1. As2BGa (space group #115), (001) in-plane biaxial strain of -2.4%: MS2 energy relative to the unstrained structure 13.21 meV per atom, average in-plane stress (tensile positive) -5.008 GPa
2. rock-salt CaS (space group Fm-3m): PBEsol G_Hill 41.87 GPa, isotropic Young's modulus in the Voigt–Reuss–Hill (VRH) scheme 102.4 GPa, C11 138.8 GPa, C12 22.99 GPa, C44 33.62 GPa, Poisson's ratio ν_H in the Hill approximation 0.223